Simulation summary

compound & symmetry & system & functional & remark & quadrupole coupling eQVzz/h of ²⁵Mg [MHz] & net spin on the atom (in its Voronoi cell) [electrons] \\
\hline
MgO & - & Na$_\text{Mg}$-Li$_\text{Mg}$, charge -1, spin 1/2, about Cs symmetry, nucleus: Mg with 6 O at 2.03 to 2.12 Å, 2.11 Å from the atom with the most spin & PBEsol on HSE06 geometries & HSE06, which gave the structure, may spread the hole too far & -2.06 & 0.002 \\
4H-CSi & P6$_{3}$mc, hexagonal & Mg$_\text{Si}$-Mg$_\text{Si}$, 4H polytype, charge -1, spin 3/2, on the hexagonal site of Si and the quasi-cubic site of Si, about C1 symmetry, nucleus: Mg with 4 C at 2.05 to 2.15 Å, part of the defect, 2.09 Å from the atom with the most spin & DD-PBE0 on HSE06 geometries & - & -12.0 & 0.072 \\